Computed values

Calculations on LuNiAl4 [Cmcm] with r2SCAN yield an absolute value of eQV_zz/h at the nickel nucleus of 8.04 MHz and a frequency of the uppermost Ni NQR line of 4.52 MHz. With r2SCAN+rVV10, we obtain for monoclinic NdYBr$_{5}$ [P2$_{1}$/m, #11] an E$_{f}$ of -2.08 eV per atom. Calculations on triclinic MnIn$_{2}$Se$_{3}$S [P1, #1] with r2SCAN+rVV10 yield an electric field gradient V$_{zz}$ at Mn of -1.29 ×10²¹ V/m², a η$_{Q}$(Mn) of 0.28, an absolute value of eQV_zz/h at the manganese nucleus of 10.3 MHz, a frequency of the uppermost Mn NQR line of 3.05 MHz, an electric field gradient V$_{zz}$ at S of -9.01 ×10²¹ V/m² and a η$_{Q}$(S) of 0.61. With r2SCAN+rVV10, we obtain for orthorhombic Si$_{3}$O$_{2}$Cl$_{8}$ [Pnma, #62] an E$_{f}$ of -1.85 eV per atom.